## MgO, complex formed by scandium incorporated on the magnesium sublattice and an interstitial hydrogen atom (Sc_{Mg}–H_{i}), charge +1, spin 1/2, about C3v symmetry, nucleus: Mg with 1 H at 1.88 Å and 6 O at 2.04 to 2.24 Å, 1.88 Å from the atom with the most spin, mean of 3 alike
r2SCAN on HSE06 geometries results
remark: this charge is never the stable one
²⁵Mg nuclear quadrupole coupling constant: 0.52 MHz
N↑ − N↓ in the atom's Voronoi cell: -0.002 electrons

## low quartz (O2Si), complex formed by magnesium incorporated on the silicon sublattice and magnesium incorporated on the silicon sublattice (Mg_{Si}–Mg_{Si}), charge -1, spin 1/2, about C1 symmetry, nucleus: Mg with 4 O at 1.84 to 2.20 Å, part of the defect, 4.64 Å from the atom with the most spin
PBEsol on HSE06 geometries results
²⁵Mg nuclear quadrupole coupling constant: 12.8 MHz
N↑ − N↓ in the atom's Voronoi cell: 0.000 electrons

## 4H-CSi (space group #186), complex formed by chlorine incorporated on the carbon sublattice and magnesium incorporated on the silicon sublattice (Cl_{C}–Mg_{Si}), 4H polytype, charge 0, spin 1/2, on the hexagonal site of C and the quasi-cubic site of Si, about C1 symmetry, nucleus: Mg with 3 C at 2.02 to 2.03 Å and 1 Cl at 2.32 Å, part of the defect, 3.87 Å from the atom with the most spin
HSE06 hybrid DFT results
²⁵Mg nuclear quadrupole coupling constant: 28.5 MHz
quadrupolar asymmetry parameter ηQ: 0.09
N↑ − N↓ in the atom's Voronoi cell: 0.002 electrons

## α-Al2O3 (space group R-3c), Mg on Al's site next to Zn on Al's site, charge -1, spin 1/2, about C1 symmetry, nucleus: Mg with 6 O at 1.93 to 2.09 Å, part of the defect, 1.98 Å from the atom with the most spin
HSE06 hybrid DFT results
remark: HSE06, which gave the structure, may spread the hole too far; the sign means little, as η is near 1
²⁵Mg nuclear quadrupole coupling constant: 4.23 MHz
quadrupolar asymmetry parameter ηQ: 0.94